formula & space group & case & method & remark & result \\
\hline
wurtzite GaN & - & complex formed by a Mn substitutional on Ga and a Zn substitutional on Ga, charge +1, spin 1, about Cs symmetry, nucleus: Ga with 4 N at 1.93 to 2.02 Å, 3.2 Å from the atom with the most spin, mean of 2 alike & DD-PBE0 on HSE06 geometries & - & ⁶⁹Ga nuclear quadrupole coupling eQV_zz/h 24.0 MHz; net unpaired spin inside the atomic Voronoi polyhedron 0.008 electrons \\
a 5-atom Re cluster on Mo(110) & - & unreacted with the surface & PBEsol & the same calculation in r2SCAN+rVV10 missed its lab check & energy change on going from the flat-lying to the heaped or upright form 0.81 eV \\
Si2N2O on Si(001) & - & O atom (bonded to 2 Si at 1.60 to 1.62 Å with an angle of 116°; 2.6 Å from the defect's centre; 4.1 Å into the amorphous Si2N2O from the other interface) at a Si dangling bond (backed by two N and one O) with added OH (charge 0; 3.9 Å into the amorphous Si2N2O from the interface) in a stack & r²SCAN ΔSCF on HSE06 geometries & atoms' shifts narrowly missed their lab check; one small model of the interface & O 1s CLS vs. mean BE inside defect-free a-Si$_{2}$N$_{2}$O 0.73 eV \\
amorphous 1:1:2 indium-gallium-zinc oxide & - & O atom (neighbours In at 2.12 Å (which has 4 O), In at 2.16 Å (5 O), In at 2.32 Å (5 O), In at 2.40 Å (6 O); 2.87 Å from the defect) at an O vacancy with one H 4.3 Å away (charge 0; as H on metal; the missing O was bonded to 2 In and 2 Zn; the metals nearest to the vacant site are Zn at 1.9 Å, In at 2.1 Å, Zn at 2.2 Å, Zn at 2.6 Å and Zn at 3.2 Å) & LAK on r²SCAN geometries & a learned potential made the glass; it may ionize in a larger cell; this form is never the stable one in HSE06 & s-orbital spin population in the atom's PAW sphere 0.005 electrons; p-projected spin density integrated over the atomic PAW sphere 0.045 electrons \\
clean TiN(100) & - & intact adsorbed SiMe2Cl2, coverage 0.86 per nm² & r²SCAN on r²SCAN+rVV10 geometries & partly dissociated, with a bond stretched by over 18%; at best metastable, as a reacted form is lower & work function Φ of the adsorbate/substrate system 3.28 eV \\
clean monoclinic HfO$_{2}$(001) surface & - & C atom (bonded to 3 H and N; C-N 1.46 Å; one of 2 alike) of intact adsorbed SiMe2(NMe2)2, coverage 0.95 per nm² & r²SCAN+rVV10 & the surface is metastable, as it has a lower form; a bond of the surface opens & d$_{min}$(C–H) 1.09 Å; longest C-H bond distance 1.10 Å; vertical distance above the highest heavy atom of the adsorbate-free surface 2.8 Å \\
a free-standing (-111) film of 6 cation layers cut from monoclinic (P21/c) ZrO2 & - & 2×1 cell, bare, doped with 2 Al for Zr and 1 O vacancy per 89 Å² cell, dopants in the outermost cation layer & r²SCAN on r²SCAN+rVV10 geometries & the same calculation in r2SCAN+rVV10 missed its lab check & E$_{seg}$ (referenced to the film center, negative if favorable) -0.882 eV per Al \\
Ga$_{2}$O$_{3}$ (amorphous) & - & O atom (bonded to 3 Ga; 2.86 Å from the defect) at interstitial H (charge -1; as H on metal; nearest metals Ga at 1.5 Å, Ga at 2.5 Å, Ga at 2.8 Å, Ga at 3.0 Å and Ga at 3.2 Å) & r2SCAN & such values missed their lab check; a learned potential made the glass; usually not the lowest form at this charge; includes a lasting rearrangement of the glass & ¹⁷O quadrupolar coupling constant C_Q 6.67 MHz; asymmetry parameter η of the electric field gradient tensor 0.38 \\
β-ZrF$_{4}$ (100) surface & - & ligand transfer F* + TiBr4 → Br* + TiFBr3, which hands Br to a top Zr atom (originally bonded to 6 F), 1.54 nm² cell & HSE06-D3(BJ)//r²SCAN+rVV10 & r2SCAN+rVV10 missed its lab check on barriers; a higher saddle may lie on the way; a more strongly bound state lies off this path; the saddle may be that of another motion & maximum energy climb along the path through desorption, from any state to a later one 0.99 eV \\
low-density a-InGaZnO$_{4}$ (ρ = 5.24 g/cm³) & - & Zn atom (bonded to 5 O; 3.82 Å from the defect) at an O vacancy with one H 3.9 Å away (charge -1; as H on metal; the missing O was bonded to 2 In and 1 Ga; the metals nearest to the vacant site are In at 1.6 Å, In at 2.0 Å, In at 2.9 Å, In at 3.5 Å and Ga at 3.5 Å) & r2SCAN & not checked against measurements; a learned potential made the glass; metals trap two of the electrons, and in HSE06 such forms are almost never as stable as charge +1; without the cell's charged background, about 0.2 eV higher per unit of positive charge; with the core hole its sign may differ & initial-state Zn 1s core-level shift (CLS) from the mean Zn binding energy in the defect-free film 0.13 eV; initial-state Zn 1s core-level binding energy shift relative to the same atom in the defect-free structure 0.12 eV \\
bimolecular gas-phase exchange WBr5 + GeH4 → WHBr4 + GeH3Br & - & - & ωB97M-V//ωB97X-D3(BJ) & not checked against measurements; strong spin-orbit coupling is left out & enthalpy change from reactants to products at 298 K -3.5 kJ/mol; molar Gibbs energy change on reaction at 100 °C and a pressure of 1 bar -12.9 kJ/mol; molar Gibbs energy change on reaction at 200 °C and a pressure of 1 bar -15.3 kJ/mol; molar Gibbs energy change on reaction at 300 °C and a pressure of 1 bar -17.6 kJ/mol; molar Gibbs energy change on reaction at 400 °C and a pressure of 1 bar -19.9 kJ/mol \\
ferroelectric Pca2_1 HfO$_{2}$(001) film sandwiched between Mo(110) electrodes under short-circuit conditions & - & 8 cation planes thick, bcc Mo strained to fit the film, abrupt single-domain model, polarization counted from cubic fluorite, with 1/2 H added for each outermost cation at its top interface, polarized away from the top interface, at the interface that the polarization points away from & r²SCAN+rVV10 & not checked against measurements & H(film)–Mo(electrode) contacts per unit interface area 8.9 per nm²; minimum distance between H in the film and Mo in the electrode 1.85 Å; interatomic distance averaged over H(film)···Mo(electrode) contacts 1.98 Å; O(film)–Mo(electrode) contacts per unit interface area 17.8 per nm²; minimum distance between O in the film and Mo in the electrode 2.10 Å; interatomic distance averaged over O(film)···Mo(electrode) contacts 2.19 Å \\
wurtzite ZnO & P63mc & Sn on Zn's site next to interstitial H, net spin 0 μB at charge +3 and 1 μB at charge +2, in a metastable form at charge +3 & DD-r²SCAN & one charge is never the lowest (negative U); the pair isn't bound at some charges & (2+/3+) defect level above the top of the valence band 2.10 eV; (2+/3+) defect level below the bottom of the conduction band 1.25 eV \\
a-InGaO (In:Ga = 2:1) & - & O atom (bonded to 3 In; 2.85 Å from the defect) at an O vacancy (charge 0; the missing O was bonded to 2 In and 1 Ga; nearest metals Ga at 1.5 Å, In at 1.9 Å, In at 2.4 Å, In at 3.2 Å and Ga at 3.3 Å) & LAK on r²SCAN geometries & such values missed their lab check; a learned potential made the glass & ¹⁷O quadrupolar coupling constant C_Q 4.50 MHz \\
cubic GaP & - & complex formed by a S substitutional on P and a H interstitial, in its lowest form at each charge & HSE06 & not checked against measurements & ΔE$_{f}$ (q = 0) at a hydrostatic volume change ΔV/V$_{0}$ = -1.5% 50 meV; ΔE$_{f}$ (q = 0) at a hydrostatic volume change ΔV/V$_{0}$ = +1.5% -51 meV; formation energy shift for q = 0 under -2% in-plane biaxial strain on (001), energetically preferred orientation 72 meV; formation energy shift for q = 0 under +2% in-plane biaxial strain on (001), energetically preferred orientation -80 meV; change in defect formation energy at -1% strain under uniaxial stress along [110] for charge state 0, most favorable orientation 9 meV; change in defect formation energy at +1% strain under uniaxial stress along [110] for charge state 0, most favorable orientation -30 meV \\
the aqueous oxidation of the Si-Si bond of Si(OH)3-SiH2CH3 (a cluster model of carbon-doped silicon) by H2O2 & - & 3 further explicit waters, etchant at 1 mol/L, multistep oxidation & ωB97M-V/SMD//B3LYP-D4 & this method missed its lab check & reactant complex (RC) electronic energy relative to infinitely separated reactants -46.3 kJ/mol; electronic energy change from the isolated reactants to the first TS (silicon–oxygen bond formation and 3 hydrogen transfers) 36.4 kJ/mol; electronic energy of the intermediate (IM, adduct) relative to the separated-reactant asymptote -5.5 kJ/mol; electronic energy of the second transition state relative to the separated reactants, Si-O forms, Si-Si breaks, O-O breaks and H transfer 45.1 kJ/mol; E$_{el}$(product complex) − E$_{el}$(separated reactants) -613.7 kJ/mol \\
protolysis RuOF$_{4}$ + HN(CH$_{3}$)$_{2}$ → RuO(N(CH$_{3}$)$_{2}$)F$_{3}$ + HF (gas phase) & - & - & ωB97X-D3(BJ) & - & distance between the newly bonded Ru and N atoms in the first product 1.82 Å; Mayer's bond order for the new ruthenium-nitrogen bond in the first-listed product 1.20; charge on Ru in the first product from Hirshfeld population analysis 0.90 e; interatomic distance R(H-F) of the newly created bond in the second product 0.93 Å; Mayer bond index for the H-F bond formed in the second product 0.97 \\
bare (0001) face of beta-Si$_{3}$N$_{4}$ & - & surface N atom (bonded to 2 Si, and to C of the adsorbate; 0.3 Å below the adsorbate-free surface's top heavy atom; one of 2 alike) beside reacted hexafluoroacetylacetone (enol) (split into C5HF6O2 (on N and Si) and H (on N)), coverage 0.67 per nm² & PBEsol ΔSCF on r²SCAN+rVV10 geometries & its lab check passed, but had no case like this; the surface is metastable, as it has a lower form; other products may be lower & N 1s binding energy (referenced to the vacuum level of the adsorbate-free surface, calibrated to one measured line) 403.42 eV; N 1s chemical shift referenced to the substrate's own N 1s line 0.61 eV \\
gaseous Ti(NHMe)(NMe2)3 & - & name: tris(dimethylamido)(methylamido)titanium & ωB97M-V//ωB97X-D3(BJ) & - & contribution of titanium 3d atomic orbitals to the molecular orbital holding the excess electron in the relaxed anion 92 %; RMS orbital radius of the additional electron in the relaxed negative ion 1.2 Å \\
cubic CaF$_{2}$ & Fm$\bar{3}$m, No. 225 & Ag interstitial & r2SCAN & - & nearest-neighbour distance d$_{NN}$ of Ag (neighbour: F), charge +2 2.09 Å; nearest-neighbour distance d$_{NN}$ of Ag (neighbour: F), charge +1 2.38 Å \\
zincblende GaAs & F$\bar{4}$3m, No. 216 & complex formed by a B substitutional on Ga and a missing Ga atom, charge -1, spin 1, about Cs symmetry, nucleus: As with 4 Ga at 2.45 to 2.48 Å, 6.87 Å from the atom with the most spin, mean of 2 alike & HSE06 & the isotropic part lacks core polarization; in a test radical the isotropic part was over 25% off the all-electron value & isotropic part of the ⁷⁵As hyperfine interaction 9.07 MHz; axial component T of the As-75 hyperfine tensor (A∥ = a$_{iso}$ + 2T) 8.50 MHz \\
C$_{2}$H$_{5}$ coadsorbed with acac on Ir(111) (acac preadsorbed at 3.1 nm⁻²) & - & 1.61 nm² cell, acac: acetylacetonate & RPBE//rev-vdW-DF2 & the same calculation in rev-vdW-DF2 missed its lab check on clean surfaces; the layer rearranges into a higher form than its reference, and a lower one may exist; the layer has a lower arrangement that the search missed; the search may have missed a lower arrangement of the layer & formation energy with CH$_{4}$(g) and H$_{2}$(g) as reference states 2.93 eV \\
α-cristobalite SiO$_{2}$(101) with a single-silanol density of 4.9 nm⁻² & - & band of the antisymmetric N-C stretch of CH3 bonded to N (mixed with the rock of CH3 bonded to N; the lower in wavenumber of 2 such; one mode per cell) at the reacting site after the step O-H* + HfCp(NMe2)3 → O-Hf(C5H5)(NMe2)2* + HNMe2, 1.6 nm² cell & PBEsol & such values missed their lab check in r2SCAN+rVV10; the product may have lower forms & vibrational frequency in the harmonic approximation 1130 cm⁻¹ \\
W & Im$\bar{3}$m, No. 229 & periodically ordered alloy containing 1 Te_W per 16 W lattice sites, neutral W15Te cell of symmetry Pm-3m, in tension along [100], other stresses relaxed & r2SCAN & - & tensile stress (true) at 15% extension 24.8 GPa; tensile stress (true) at 16.2% extension 24.5 GPa; tensile stress (true) at 17.5% extension 23.5 GPa \\